DFT results

Compound, Space group, System, measured, Functional, Remark, Result
(100)-oriented tetragonal Co3Cu surface, "I4/mmm, no. 139", 5.2 Å thin film, -, PBEsol, -, surface energy 2.62 J/m2
(001)-oriented B27 titanium monosilicide surface, -, 7.4 Å thin film, -, SevenNet-0 (machine-learned potential), -, surface energy 2.02 J/m2
(11-20)-oriented rhombohedral K4ZnP2 surface, "R-3m, no. 166", 8.5 Å thin film, -, LDA, doubtful: it includes the strain energy of another functional's geometry, surface energy 0.38 J/m2
In5P2As2Sb, I-4m2, -, -, PET-MAD-S 1.6 (machine-learned potential), without LO-TO splitting, highest zone-center phonon 308 cm-1
willemite-II silicon nitride, "I-43d, no. 220", "neutral V_Si defect, 28-site supercell", -, LDA, -, net spin moment of the cell 4 μB; largest spin moment on one atom 0.406 μB
tetragonal HfSnSi2O8, "I-4m2, no. 119", "neutral Sn_Si defect (site 2 of 2), vs. pure elements, 36 atoms/cell", -, rev-vdW-DF2, doubtful: it includes the strain energy of another functional's geometry, formation energy 5.96 eV
trigonal ordered Sc0.5Ga0.5N, "P3m1, no. 156", "neutral Ga_Sc defect, vs. pure elements, 36 atoms/cell", -, PBEsol, -, formation energy 2.25 eV
orthorhombic W2MoSi6, "C222, no. 21", -, -, PBEsol, -, formation energy -0.45 eV/atom
(110)-oriented zinc-blende mercury telluride surface, -, 9.4 Å thin film, HgTe (F-43m): electron affinity 5.5 eV, PBE, -, electron affinity 4.33 eV
(11-20)-oriented trigonal ordered In0.5Ga0.5P surface, "P3m1, no. 156", 6.1 Å thin film, In0.5Ga0.5P (phase not stated): band gap 1.83 eV (p-type), PBE, -, calculated band gap 1.13 eV
Ni2Cu3Al5, P4/mmm, -, -, PBE, -, formation energy -0.38 eV/atom
akimotoite (magnesium metasilicate), "R-3, no. 148", "(11-20) slab, 9.4 Å thin film", -, r2SCAN, -, ionization potential 6.96 eV
tetragonal InTe (indium monotelluride), "I4/mcm, no. 140", "neutral In_Te defect, 32-site supercell", -, PBEsol, doubtful: the result may have an error that comes from the set-up or the analysis, mean outward shift of the defect site's first shell of neighbours -0.242 Å
rhombohedral Cu3TeS3Cl, "R3m, no. 160", -, -, PBE, -, formation energy -0.24 eV/atom
trigonal ordered Sn0.5Ge0.5, "P-3m1, no. 164", "P_Ge defect (next to 1 Ge and 3 Sn), dopant: P, 25%", -, optB88-vdW, -, density of states within about 0.4 eV of the Fermi level 0.204 states/eV per atom
orthorhombic ordered In0.25Sc0.75N, "Pmm2, no. 25", "Mn_Sc defect (site 3 of 3), biaxially strained by +2% in the (001) plane ({10-10} in parent hexagonal indices), 1 out of 12 replaced", -, MACE-MPA-0 (machine-learned potential), -, substitution energy 3.71 eV